Computed values

- rutile-structured TiO2, (100) film, 50% of the mismatch with IrO2 accommodated elastically, space group P42nm: DFT-LDA (remark: not checked against measurements; functionals give different space groups) strain energy with respect to the stress-free structure 48.5 meV per formula unit, average in-plane normal stress (positive in tension) 5.9 GPa, in-plane misfit strain from the basal lattice constant (tensile positive) -1.23 %, in-plane epitaxial strain applied through c (positive for tension) 3.78 %